First-principles data

PET-OMat-S (machine-learned potential) gives TiCrC₂ in R-3m, #166 ([0001] axis strained uniaxially by -2.4%) a volume of 9.2 Å³/atom.
optB88-vdW predicts that ordered ZnSn₀.₅Ge₀.₅O₃ in R3, #146 ((0001) biaxial strain, ε = -2.4%) has a volume of 10.8 Å³/atom.